Q: What does DFT (r2SCAN) give for an O atom (bonded to 1 In, 1 Ga and 1 Zn at 1.82 to 2.09 Å) in non-crystalline In–Ga–Zn oxide with [In]:[Ga]:[Zn] = 1:2:1 (defect-free, melt-quenched sample 3) (remark: such values missed their lab check; a learned potential made the glass)?
A: The ¹⁷O quadrupole coupling constant (C_Q) is 5.92 MHz and the asymmetry parameter η of the electric field gradient tensor is 0.51.

Task: estimate the DFT (r2SCAN) result for an O atom (bonded to 2 In and 1 Ga; 3.29 Å from the defect) at an O vacancy holding one H (charge -1; as H on metal; the missing O was bonded to 2 In, 1 Ga and 1 Zn; nearest metals Zn at 1.9 Å, In at 2.0 Å, In at 2.5 Å, Ga at 2.6 Å and Zn at 3.2 Å) in amorphous In-Ga-Zn oxide (In:Ga:Zn = 2:1:2) (remark: such values missed their lab check; a learned potential made the glass; metals trap two of the electrons, and in HSE06 such forms are almost never as stable as charge +1).
Answer: ¹⁷O quadrupole coupling constant (C_Q) 4.31 MHz and asymmetry parameter η of the electric field gradient tensor 0.20

Q: What does LAK on r2SCAN geometries give for an O atom (bonded to 2 In and 1 Ga at 1.88 to 2.16 Å) in amorphous In-Ga-Zn oxide (In:Ga:Zn = 1:1:2) (defect-free, quenched sample 3) (remark: such values missed their lab check; a learned potential made the glass)?
A: The ¹⁷O quadrupole coupling constant (C_Q) is 3.04 MHz.

Task: estimate the HSE06 on r2SCAN geometries result for an O atom (bonded to 2 In and 1 Ga; 3.77 Å from the defect) at interstitial H (charge -1; as H on metal; nearest metals In at 1.8 Å, Ga at 1.8 Å, In at 3.1 Å, Ga at 3.1 Å and In at 3.4 Å) in non-crystalline In–Ga–Zn oxide with [In]:[Ga]:[Zn] = 3:1:1 (remark: such values missed their lab check; a learned potential made the glass; usually not the lowest form at this charge; the sign means little, as η is near 1).
Answer: ¹⁷O quadrupole coupling constant (C_Q) -4.35 MHz

Q: What does DFT (r2SCAN) give for an O atom (bonded to 1 In, 2 Ga and 1 Zn at 1.87 to 2.33 Å) in amorphous InGaZnO4 with a low mass density of 4.75 g cm⁻³ (defect-free, melt-quenched sample 1) (remark: such values missed their lab check; a learned potential made the glass)?
A: The ¹⁷O quadrupole coupling constant (C_Q) is -3.09 MHz and the asymmetry parameter η of the electric field gradient tensor is 0.83.

Q: What does DFT (r2SCAN) give for an O atom (bonded to 4 In; to 3 In without the defect; 3.14 Å from the defect) at interstitial H (charge -1; as H on metal; nearest metals In at 1.9 Å, In at 2.1 Å, Ga at 2.2 Å, Zn at 3.0 Å and Zn at 3.1 Å) in amorphous In-Ga-Zn oxide (In:Ga:Zn = 5:1:3) (remark: such values missed their lab check; a learned potential made the glass; usually not the lowest form at this charge)?
A: The ¹⁷O quadrupole coupling constant (C_Q) is 2.61 MHz and the asymmetry parameter η of the electric field gradient tensor is 0.10.

Q: What does LAK on r2SCAN geometries give for an O atom (bonded to 2 In and 1 Ga; 2.74 Å from the defect) at interstitial H (charge -1; as a hydroxyl; nearest metals Zn at 2.5 Å, In at 2.6 Å, In at 2.6 Å, Zn at 2.9 Å and Ga at 3.0 Å) in non-crystalline In–Ga–Zn oxide with [In]:[Ga]:[Zn] = 2:2:1 (remark: such values missed their lab check; a learned potential made the glass; metals trap two of the electrons, and in HSE06 such forms are almost never as stable as charge +1; includes a lasting rearrangement of the glass)?
A: The ¹⁷O quadrupole coupling constant (C_Q) is 4.68 MHz.

Task: estimate the LAK on r2SCAN geometries result for an O atom (bonded to 1 In and 2 Ga; 3.34 Å from the defect) at an O vacancy holding one H (charge +1; as H on metal; the missing O was bonded to 1 In, 1 Ga and 1 Zn; nearest metals Ga at 1.8 Å, In at 2.3 Å, Zn at 2.6 Å, Ga at 3.3 Å and Zn at 3.5 Å) in non-crystalline In–Ga–Zn oxide with [In]:[Ga]:[Zn] = 2:1:1 (remark: such values missed their lab check; a learned potential made the glass).
Answer: ¹⁷O quadrupole coupling constant (C_Q) 4.70 MHz

Q: What does LAK on r2SCAN geometries give for an O atom (bonded to 1 In, 1 Ga and 2 Zn at 1.86 to 2.21 Å) in non-crystalline In–Ga–Zn oxide with [In]:[Ga]:[Zn] = 3:1:2 (defect-free, melt-quenched sample 2) (remark: such values missed their lab check; a learned potential made the glass)?
A: The ¹⁷O quadrupole coupling constant (C_Q) is -3.03 MHz.

Q: What does HSE06 on r2SCAN geometries give for an O atom (bonded to 3 Ga; 3.97 Å from the defect) at an O vacancy holding one H (charge +1; as H on metal; the missing O was bonded to 4 Ga; nearest metals Ga at 1.8 Å, Ga at 2.1 Å, Ga at 2.2 Å, Ga at 2.3 Å and Ga at 3.4 Å) in Ga2O3 in the amorphous phase (remark: such values missed their lab check; a learned potential made the glass)?
A: The ¹⁷O quadrupole coupling constant (C_Q) is 5.57 MHz.

Task: estimate the DFT (r2SCAN) result for an O atom (bonded to 4 In; 3.49 Å from the defect) at an O vacancy (charge +2; the missing O was bonded to 3 In and 1 Zn; nearest metals In at 2.4 Å, In at 2.5 Å, Zn at 2.7 Å, In at 2.9 Å and Zn at 3.1 Å) in non-crystalline In–Ga–Zn oxide with [In]:[Ga]:[Zn] = 5:1:6 (remark: such values missed their lab check; a learned potential made the glass).
Answer: ¹⁷O quadrupole coupling constant (C_Q) 2.31 MHz and asymmetry parameter η of the electric field gradient tensor 0.24

Task: estimate the DFT (r2SCAN) result for an O atom (neighbours Ga at 1.82 Å (which has 4 O), Zn at 1.94 Å (4 O), Zn at 2.02 Å (4 O); 2.57 Å from the defect) at interstitial H (charge -1; as H on metal; nearest metals Zn at 1.6 Å, Zn at 1.8 Å, In at 2.9 Å, Zn at 3.0 Å and In at 3.3 Å) in non-crystalline In–Ga–Zn oxide with [In]:[Ga]:[Zn] = 1:1:4 (remark: such values missed their lab check; a learned potential made the glass; usually not the lowest form at this charge).
Answer: ¹⁷O quadrupole coupling constant (C_Q) 4.75 MHz and asymmetry parameter η of the electric field gradient tensor 0.62